First-principles data

When NiRu3 [P63/mmc] is calculated with DFT-r2SCAN, the magnetic moment is 0.00 Bohr magnetons per atom.
We ran DFT-r2SCAN on Zn17Hf18N36 [P3m1] and found that its cell volume per atom is 12.2 A^3/atom.
When Ni8Zn3GeSi12 [P1] is calculated with DFT-r2SCAN, the crystal density is 5.62 g cm⁻³, the energy relative to the most stable decomposition products is 14 meV per atom, the cohesive energy E_c is 4.57 eV/atom and the density of states at the Fermi level is 0.25 per eV per atom.
When Mg11Ga18S36 [P1] is calculated with derived from HSE06, and from the study of self-trapping (r2SCAN, with the carrier's self-interaction removed), with any spin-orbit correction, the theoretical E_g (incl. any SOC shift) − STH level depth is 1.58 eV.
We ran DFT-r2SCAN on Pt2GaSi (11-1) [P21/m] and found that its work function φ is 4.58 eV.
When Na2Mg2Zr4Ru3 [I4/mmm] is calculated with DFT-r2SCAN, the shear modulus is 28 GPa and the E-modulus is 72 GPa.
When Ti6GaC5Sb [P3m1] is calculated with DFT-PBEsol, the crystal density is 5.72 g cm⁻³, the energy relative to the most stable decomposition products is 27 meV per atom and the density of states at the Fermi level is 0.24 per eV per atom.
We ran DFT-r2SCAN on NdHoB2N4 [R32] and found that its shear modulus is 75 GPa and its E-modulus is 196 GPa.
When ScTaAl2 [I4/mmm] is calculated with DFT-r2SCAN, the crystal density is 6.63 g cm⁻³, the energy relative to the most stable decomposition products is 128 meV per atom, the cohesive energy E_c is 5.10 eV/atom and the density of states at the Fermi level is 0.66 per eV per atom.
We ran DFT-r2SCAN on Co9Ga8Sb2 [P4/mmm] and found that its cell volume per atom is 13.5 A^3/atom.
We ran HSEsol on LaBO3 [C2/c] and found that its E_f is -3.30 eV/atom.
When Be2SnSiSbAs3 [P2221] is calculated with r2SCAN+rVV10, the E_f is -0.16 eV/atom.
We ran DFT-r2SCAN on YNb3Se6 [P6322] and found that its cell volume per atom is 22.9 A^3/atom.
We ran DFT-r2SCAN on LaThPd2As2O2 [P4mm] and found that its E_f is -2.12 eV/atom.
When layered perovskite Sr2MoO4 (100) is calculated with DFT-r2SCAN, the surface energy σ is 1.15 J m⁻².
We ran DFT-r2SCAN on Ti2PbO [Cmcm] and found that its E_f is -1.29 eV/atom.